DFT results

Task: estimate the RPBE//rev-vdW-DF2 result for the reaction CH3OH* → CH2OH* + H* on Al/Ni-terminated NiAl(110) (remark: not checked against measurements).
Answer: reaction energy with each species adsorbed separately 0.79 eV

Task: estimate the HSE06 ΔSCF on HSE06+D3(BJ) geometries result for an O atom (bonded to 2 Al at 1.71 to 1.72 Å with an angle of 116°; 1.4 Å into the amorphous Al2O3 from the interface) in a stack of 1L MoS2 covered by amorphous Al2O3 (remark: atoms' shifts narrowly missed their lab check; one small model of the interface).
Answer: O 1s binding energy shift relative to the average inside the amorphous Al2O3 -0.82 eV

Task: estimate the PBEsol ΔSCF on r2SCAN+rVV10 geometries result for an N atom (bonded to 3 H, and to Si of the surface) of intact adsorbed NH3 on clean Si(100)-p(2×2) surface with asymmetric dimers (coverage 0.85 per nm²).
Answer: nitrogen 1s ionisation energy referred to the adsorbate-free surface's vacuum level after calibration against a single measured line 406.69 eV

Task: estimate the r2SCAN+rVV10 result for the reaction Ge2H6(g) → Ge2H5* + H* (dissociative adsorption) at neighbouring atoms of two dimers in one row (bare Ge and bare Ge) on 2×1 reconstruction of the clean Ge(001) surface (2.56 nm² cell) (remark: this method missed its lab check on barriers).
Answer: activation energy from the adsorbed state 0.46 eV, transition state energy with respect to the isolated reactants -0.16 eV, reverse barrier 1.55 eV and overall energy barrier (largest rise from any state to a later one) 0.46 eV

Q: What does ωB97M-V/SMD//B3LYP-D4 give for the rupture of the Si–N linkage upon HF2⁻ attack on Si(NHSiH3)3–NH2 (a molecular model of silicon nitride) in aqueous media (3 further explicit waters, etchant at 1 mol/L, associative path) (remark: this method missed its lab check)?
A: The ΔE_elec of the reactant complex vs. separated reactants is -53.6 kJ/mol, the ΔE_elec of TS1 (Si-F formation) vs. separated reactants is -46.5 kJ/mol, the relative electronic energy of the adduct intermediate (separated reactants set to zero) is -116.9 kJ/mol, the electronic energy of the silicon–nitrogen bond cleavage transition state (TS2) referenced to the infinitely separated reactants is -77.4 kJ/mol and the ΔE_elec of the product complex vs. separated reactants is -133.2 kJ/mol.

Q: What does B2GP-PLYP-D3(BJ)//ωB97X-D3(BJ) give for dissociative electron capture by gaseous NiOBr to give NiO + Br⁻ (remark: not checked against measurements; spin-contaminated)?
A: The thermodynamic threshold (T = 0 K) is -0.02 eV.

Q: What does r²SCAN give for the Al-decorated (11-23)[1-100] symmetric tilt grain boundary in hcp Ru (substituting for Ru, 1.21 solute atoms per nm²)?
A: The nearest-neighbor Al-Ru distance (shortest) is 2.64 Å, the q_Bader(Al solute) is 1.85 e and the GB expansion along the plane normal, referenced to the clean GB is 0.00 Å.

Q: What does ωB97M-V//ωB97X-D3(BJ) give for the gas-phase dissociation TaHF2⁺ → TaHF⁺ + F (remark: not checked against measurements)?
A: The D(0 K) is 6.33 eV.

Q: What does r2SCAN+rVV10//rev-vdW-DF2 give for the elementary step CH2CHCCH2* + O* → CH2CHCCH* + OH* on Rh(211) (remark: not checked against measurements; the slab's lower magnetic state isn't used)?
A: The reaction energy with each species adsorbed separately is -0.76 eV.

Task: estimate the HSE06 on r2SCAN geometries result for a Ga atom (bonded to 4 O; 3.73 Å from the defect) at an O vacancy holding one H (charge +1; as H on metal; the missing O was bonded to 2 Ga and 1 Zn; nearest metals Ga at 1.8 Å, Zn at 1.9 Å, Zn at 2.5 Å, Ga at 3.2 Å and Zn at 3.6 Å) in amorphous Ga-Zn oxide (Ga:Zn = 1:2) (remark: such values missed their lab check; a learned potential made the glass; includes a lasting rearrangement of the glass).
Answer: ⁷¹Ga QCC (C_Q) 12.1 MHz

Q: What does r²SCAN give for interstitial O near the interfaces of the ZrO2/SiO2 stack on Si(001) (3.2 Å into the amorphous ZrO2 from interface 3, the second interface of SiO2 with ZrO2, bonded to 3 Zr at charge -2) (remark: one site in one model; shallow levels aren't counted)?
A: The stable charge state throughout the Si band gap is -2 e.

Q: What does rev-vdW-DF2//r2SCAN+rVV10 give for the reaction O-H* + MoCl5 → O-MoCl4* + HCl at a full inhibitor layer of acetylacetone (enol) (bound by Hacac + OH* → C5H7O2* + H2O; 3.1 per nm²) on amorphous Ta2O5 with 4.7 OH per nm² (1.27 nm² cell) (remark: not checked against measurements; one patch of a glass that a learned potential made; the slab has a lower form)?
A: The TS energy relative to separated reactants is 0.32 eV, the activation barrier from the adsorbed state is 1.18 eV, the ΔETS = ETS(with inhibitor) − ETS(without inhibitor), best site on each surface is 2.26 eV, the adsorbed-product state energy with respect to the isolated reactants is -1.06 eV and the overall energy change of reaction from isolated reactants to isolated products is -0.57 eV.

Q: What does r²SCAN give for P on O's site in InGaZnO4 (P2/m) (Ga and Zn ordered in rows, charge -1, Cs symmetry, atom: the defect's P, with 1 Zn and 3 In as neighbours) (remark: the structure may be metastable in r2SCAN)?
A: The maximum eigenvalue of the atom's 3×3 on-site Hessian block (all other atoms frozen) is 27.7 eV/Å², the middle eigenvalue of the on-site force-constant matrix with all other atoms held fixed is 14.0 eV/Å² and the smallest eigenvalue of the on-site force-constant matrix with all other atoms held fixed is 12.7 eV/Å².

Task: estimate the r2SCAN+rVV10 result for a C atom (bonded to 2 N, and to Si of the surface) of intact adsorbed 1,3-dimethylimidazol-2-ylidene on hydrogen-passivated Si0.5Ge0.5(100)-2×1 surface (one H on each dimer atom) (coverage 0.82 per nm²) (remark: one random arrangement of the alloy; at best metastable, as a reacted form is lower; a bond of the surface opens).
Answer: smallest bond length d(C–N) 1.35 Å, longest C-N bond distance 1.36 Å, carbon–silicon bond distance to the surface 1.92 Å and vertical offset Δz from the highest non-H atom of the pre-adsorption surface 1.8 Å

Q: What does transition-state theory on r2SCAN+rVV10 give for the reaction Ru(tmm)(CO)3 → Ru(tmm)(CO)2* + CO (Ru(tmm)(CO)3 = tricarbonyl(trimethylenemethane)ruthenium) at a full inhibitor layer of butanal (bound by butanal + H* → C4H9O*; 3.0 per nm²), less one molecule per cell, on m-ZrO2(-111) hydroxylated with 4.5 bridging OH nm⁻² (1.33 nm² cell, gas at 10 Pa) (remark: not checked against measurements; with estimated vibrations)?
A: The common logarithm of the net per-site reaction rate in s⁻¹ at 150 °C, competition from other reactions ignored is -12.5, the common logarithm of the net per-site reaction rate in s⁻¹ at 250 °C, competition from other reactions ignored is -10.4 and the common logarithm of the net per-site reaction rate in s⁻¹ at 350 °C, competition from other reactions ignored is -8.9.

Q: What does ωB97X-D3(BJ) give for the reactant complex of the gas-phase reaction Hf(CH3)2Cp2 + SiF(OH)(OSiH3)2 → Hf(OSiF(OSiH3)2)(CH3)2Cp + CpH (singlet; second reactant: a molecular model of a silanol beside a fluoride; surface modeled: silica)?
A: The separation of the hydrogen and carbon atoms between which the reaction forms a bond is 2.98 Å and the Mayer bond order of the new H–C bond made by the reaction is 0.00.

Task: estimate the r2SCAN+rVV10 result for a free-standing (011) film of 12 cation layers cut from polar orthorhombic (Pca21) HfO2 (polar axis c, bare) (remark: not checked against measurements).
Answer: bulk energy of the parent phase with respect to monoclinic P21/c bulk 44.8 meV per cation

Task: estimate the DD-PBE0 on HSE06 geometries result for Sb on N's site in beta-Si3N4 (P63/m) (charge -3, spin 1/2, on the N site with 3 Si at a mean 1.74 Å, about C1 symmetry, nucleus: Si with 2 N at 1.78 to 1.79 Å, 1 Sb at 2.39 Å and 1 Si at 2.40 Å, 2.39 Å from the atom with the most spin) (remark: this charge is never the stable one).
Answer: Voronoi spin population of the atom 0.054 electrons

Q: What does harmonic transition-state theory on RPBE//rev-vdW-DF2 give for the reaction SiF2CH3* → CH3* + SiF2* on Ir(111)?
A: The log10 of the forward rate coefficient in s⁻¹ at 200 °C is 5.8, the log10 of the forward rate coefficient in s⁻¹ at 300 °C is 6.9, the log10 of the forward rate coefficient in s⁻¹ at 400 °C is 7.7 and the log10 of the reverse rate constant in s⁻¹ at 300 °C, per site at unit coverages is 5.3.

Task: estimate the a collision-limit estimate on ωB97M(2)//PBE0-D3(BJ) with Lindemann falloff result for the gas-phase reaction cyclo[C(CH3)(SiCl3)CHCHCHCH] → cyclo[C(SiCl3)CHCHCHCH] + CH3 (remark: not checked against measurements).
Answer: lg(k_upper / s⁻¹) at 300 °C, 100 Pa of N2 -8.5

Q: What does ωB97M-V//ωB97X-D3(BJ) give for O⁺ fragment ion production via e⁻ + Ru(O)H → RuH + O⁺ + 2e⁻ in the gas phase (remark: not checked against measurements)?
A: The thermodynamic threshold (T = 0 K) is 18.49 eV.

Q: What does GGA-PBEsol give for interstitial K diffusion in α-Al2O3 (R-3c, No. 167) (path: the lowest for long-range travel within one plane, charge +1) (remark: a rival form or path lies close; not checked against measurements)?
A: The activation volume for migration (positive when the barrier increases with pressure) is -1.8 Å3, the slope of migration energy vs. tensile biaxial strain in the (001) plane is 164 meV/%, the min. dE_m/dε over orientations (uniaxial stress ∥ [100], tensile ε > 0) is -10 meV/% and the highest change in migration barrier per unit tensile strain over all orientations, uniaxial stress along [100] is 104 meV/%.

Task: estimate the r2SCAN ΔSCF on r2SCAN+rVV10 geometries result for a C atom (in C6H6N; bonded to H and 2 C; one of 5 alike) of the adsorbed product of the step OH* + aniline → NHPh* + H2O on hydroxylated bixbyite In2O3(111), with 3.4 bridging OH per nm² (coverage 0.56 per nm²) (remark: not checked against measurements; the product may have lower forms).
Answer: core-level C 1s binding-energy shift (relative to C bonded to H and 2 C in gaseous aniline, 1.39 and 1.40 Å from its heavy neighbours) -1.32 eV, initial-state part of the C 1s shift (relative to C bonded to H and 2 C in gaseous aniline, 1.39 and 1.40 Å from its heavy neighbours) 0.15 eV and final-state (screening) part of the C 1s shift (relative to C bonded to H and 2 C in gaseous aniline, 1.39 and 1.40 Å from its heavy neighbours) -1.47 eV

Task: estimate the rev-vdW-DF2 result for *Ti(NH2) → *Ti(NH) + *H on the N/Ti-terminated TiN(100) facet (remark: this method missed its lab check; the barrier may be too low, as DFT didn't follow the whole path).
Answer: forward activation barrier from the adsorbed reactant 0.82 eV